First-principles data

The ligand transfer F* + BBr3 → Br* + BFBr2, which hands Br to a top In atom (originally bonded to 6 F) on InF3(01-12) (1.17 nm² cell) was studied in RPBE//r2SCAN+rVV10 (remark: not checked against measurements), where its energy of the most stable bound configuration located relative to reactants at infinite separation equals -1.53 eV and its ΔE (most strongly bound state found → separated products) equals 0.54 eV.
Within rev-vdW-DF2//r2SCAN+rVV10, the ligand transfer F* + SiCl2(CH3)2 → Cl* + SiFCl(CH3)2, which hands Cl to a top Hf atom (originally bonded to 6 F) on HfF$_4$ in amorphous form (1.39 nm² surface cell) (remark: not checked against measurements; one site of one small amorphous model) is found to have an energy of the most stable bound configuration located relative to reactants at infinite separation of -1.06 eV and a ΔE (most strongly bound state found → separated products) of 0.85 eV.